Calculated properties

CdSnO3 (C2/m), -3% biaxial strain in the (010) plane by GGA-PBE → E(ε) − E(0) 16.13 meV per atom, mean in-plane stress σ∥ (positive = tensile) -5.697 GPa
TaInS2 (P-6m2), +0.5% uniaxial strain along [1-100] by PET-OMAD-S (machine-learned potential) → E(ε) − E(0) 0.198 meV per atom, tension-positive uniaxial stress 0.607 GPa
Sn2GeSi3N8 (Pm), +1.2% uniaxial strain along [001] by GGA-PBE → E(ε) − E(0) 0.766 meV per atom, tension-positive uniaxial stress 1.744 GPa
Ba2TiPbO6 (Amm2), +1.5% biaxial strain in the (001) plane by MACE-MPA-0 (machine-learned potential) → E(ε) − E(0) 4.196 meV per atom, mean in-plane stress σ∥ (positive = tensile) 2.848 GPa